## luzonite Ga0.75Al0.25As in P-43m, No. 215, chromium substituting for aluminum (Cr_Al), atomically ordered alloy
DD-RSH-CAM results
remark: a charge may not be stable; this method missed its lab check
highest stable charge q: 1 e

## argutite (GeO2), rhodium substituting for germanium (Rh_Ge)
DD-RSH-CAM results
highest stable charge q: 1 e
q_min (lowest stable charge state): -1 e

## cubic SrTiO3 in Pm-3m, No. 221, platinum interstitial (Pt_i)
DD-RSH-CAM results
remark: a lower state may be missing; a further charge may be stable; this method missed its lab check
highest stable charge q: 4 e
q_min (lowest stable charge state): 0.00 e

## BiSbTe3 in P2/m, No. 10, rhenium substituting for bismuth (Re_Bi), atomically ordered alloy
DFT-HSE06 results
remark: this method missed its lab check
highest stable charge q: 1 e
q_min (lowest stable charge state): 0.00 e

## rhombohedral LaAlO3, boron substituting for oxygen (B_O)
DD-RSH-CAM results
highest stable charge q: 5 e
q_min (lowest stable charge state): -3 e

## adsorbed Al atom on suspended monolayer GeSe with the puckered, black-phosphorus-like structure
dielectric-dependent range-separated hybrid r2SCAN results
highest accessible stable charge state q: 1 e
q_min (stable charge states): -1 e

## ordered Sc0.125Al0.875N in Cm, No. 8, niobium substituting for aluminum (Nb_Al), chemically ordered alloy, 2a site, 4 N neighbors, mean bond length 1.91 Å
DFT-HSE06 results
highest stable charge q: 2 e

## ordered Ga0.25Al0.75P in P-43m, No. 215, silicon substituting for phosphorus (Si_P), atomically ordered alloy
r2SCAN with HSE06 band edges results
remark: this method missed its lab check
highest stable charge q: 1 e
q_min (lowest stable charge state): -1 e

## zircon-type ZrSiO4, gallium substituting for silicon (Ga_Si)
DFT-HSE06 results
remark: the carriers may be the host's own; a charge may not be stable; a further charge may be stable; not checked against measurements
highest stable charge q: 1 e

## ordered Mg0.25Zn0.75Se in P-43m, No. 215, aluminum substituting for magnesium (Al_Mg), atomically ordered alloy
DFT-HSE06 results
remark: this method missed its lab check
highest stable charge q: 1 e
q_min (lowest stable charge state): 0.00 e

## rock-salt PbSe in Fm-3m, No. 225, chlorine substituting for selenium (Cl_Se)
r2SCAN+rVV10 with HSE06 band edges results
remark: a further charge may be stable; this method missed its lab check
highest stable charge q: 1 e
q_min (lowest stable charge state): 0.00 e

## ordered Mg0.75Cd0.25Te in P-43m, No. 215, tantalum interstitial (Ta_i), atomically ordered alloy
DD-RSH-CAM results
remark: a lower state may be missing; a further charge may be stable; this method missed its lab check
highest stable charge q: 3 e
q_min (lowest stable charge state): -1 e

## 2H-MoSe2, bismuth substituting for selenium (Bi_Se)
DD-RSH-CAM results
remark: this method missed its lab check
highest stable charge q: 0.00 e
q_min (lowest stable charge state): -1 e

## rhombohedral Sb2Te3, strontium substituting for antimony (Sr_Sb)
DFT-HSE06 results
remark: this method missed its lab check
highest stable charge q: 0.00 e
q_min (lowest stable charge state): -1 e

## Zn2SnO4 in P4122, No. 91, scandium substituting for tin (Sc_Sn)
DD-RSH-CAM results
remark: this method missed its lab check
highest stable charge q: 1 e
q_min (lowest stable charge state): -1 e

## ordered Mg0.5Zn0.5O in Pmc21, No. 26, antimony substituting for zinc (Sb_Zn), atomically ordered alloy
r2SCAN with HSE06 band edges results
remark: a further charge may be stable
highest stable charge q: 3 e
q_min (lowest stable charge state): 1 e

## greenockite (CdS), platinum substituting for cadmium (Pt_Cd)
DD-RSH-CAM results
highest stable charge q: 1 e
q_min (lowest stable charge state): -1 e

## rutile MgF2 in P42/mnm, No. 136, selenium substituting for fluorine (Se_F)
r2SCAN with HSE06 band edges results
remark: a further charge may be stable; a charge may not be stable; the carriers may be the host's own; this method missed its lab check
highest stable charge q: 5 e

## cristobalite-like GeSe2 in I-42d, No. 122, nickel substituting for germanium (Ni_Ge)
DD-RSH-CAM results
remark: a further charge may be stable; this method missed its lab check
highest stable charge q: 1 e
q_min (lowest stable charge state): -2 e

## AlSb in F-43m, K on Al's site
DD-RSH-CAM results
remark: a further charge may be stable
highest stable charge q: 0.00 e
q_min (lowest stable charge state): -2 e

## anatase (TiO2), scandium substituting for titanium (Sc_Ti)
r2SCAN with HSE06 band edges results
remark: a further charge may be stable; this method missed its lab check
highest stable charge q: 1 e

## MgZn7Se8 in F-43m, C on Se's site, an ordered alloy, on the 16e site with 3 Zn + 1 Mg neighbours at a mean 2.47 Å
r2SCAN with HSE06 band edges results
remark: a charge may not be stable; a further charge may be stable
highest stable charge q: 2 e

## stibnite Sb2S3 in Pnma, Pd on Sb's site, on the 4c site with 5 S neighbours at a mean 2.70 Å
DD-RSH-CAM results
remark: a further charge may be stable
highest stable charge q: 1 e
q_min (lowest stable charge state): -3 e

## ordered In0.25Al0.75P in P-43m, No. 215, chromium substituting for indium (Cr_In), atomically ordered alloy
DFT-HSE06 results
remark: this method missed its lab check
highest stable charge q: 1 e